compound & space group & case & theory & Debye temperature from elastic constants [K] & measured \\
\hline
β-tin Si & I41/amd & - & DFT-PBEsol & 564.0 & Si (phase not stated): Debye temperature 645 K (low-temperature value) \\
Li2ICl & P4/mmm & - & DFT-PBEsol & 263.9 & - \\
Ti2RuMo intermetallic & P4/mmm & - & DFT-r2SCAN & 423.8 & - \\
RuIrAgCu intermetallic & P3m1 & - & DFT-PBEsol & 351.4 & - \\
α-Zr & - & - & DFT-PBE & 264.5 & Debye temperature 291 K (α (hcp)) \\
hcp Mg & P63/mmc & - & DFT-PBEsol & 390.3 & Debye temperature 320 K (calorimetric, from Cv measurements) \\
Sn2GeSi & P-4m2 & under biaxial strain of +3.6% in the (001) plane & DFT-PBEsol & 279.9 & - \\
cadmium telluride CdTe & Cmc21 & - & PET-OMAD-S (machine-learned potential) & 154.3 & CdTe (F-43m): Debye temperature 160 K (calorimetric, limit T to 0 K) \\
WCo2Al intermetallic & P4/mmm & - & DFT-PBEsol & 516.0 & - \\
RuIr & P4/mmm & - & DFT-PBEsol & 512.4 & - \\
TiNbCN & P4/mmm & - & DFT-PBEsol & 823.8 & - \\
AlBP2 & R3m & - & DFT-PBEsol & 689.9 & - \\